Calculated properties

crystal  space group  theory  lattice constant a [Å]  lattice constant c [Å]  density [g/cm³]  mean distance to the nearest neighbour [Å]  shortest distance from I to its first shell of neighbours [Å]  longest distance from I to its first shell of neighbours [Å]
titanium aluminum iodide (Ti₅AlI₂)  I4/mmm  PBE+D3(BJ)  3.912  22.01  5.127  2.793  2.872  2.872